Simulation summary

crystal & symmetry & method & remark & net magnetization [μ_B/atom] \\
\hline
copper iron selenide (CuFeSe2) & No. 111 & vdW-DF3-opt2 & in its own antiferromagnetic order & 0.00 \\